{"formula": "AuGaS₂", "sg": "P4₂/m, tetragonal", "case": "using the AuAlS₂ cell parameters", "xc": "r2SCAN", "mean distance to the nearest neighbour [Å]": 2.305, "mean distance from the Ga site to its 4 nearest neighbours [Å]": 2.309}